Simulation summary

| compound | symmetry | case | method | remark | defect formation energy [eV] |
|---|---|---|---|---|---|
| CdZnS₂ | P-4m2 | neutral cadmium vacancy, 32-atom supercell, referenced to the pure elements | DFT (r2SCAN) | - | 4.32 |
| Hf₄NiAl | P4/mcc | neutral hafnium vacancy, 24-atom supercell, referenced to the pure elements | MACE-MPA-0 (machine-learned potential) | - | 2.62 |
| W3MoCu2Al10 | P4/mmm | neutral C interstitial, 32-atom cell, from the pure elements | DFT (r2SCAN) | - | 1.12 |
| Ba₃Ti₂PbO₉ | Amm2 | neutral lead self-interstitial, 30-atom supercell, referenced to the pure elements | SevenNet-0+D3(BJ) (machine-learned potential) | doubtful: the cell, or its vacuum, may be too small for this result | 7.22 |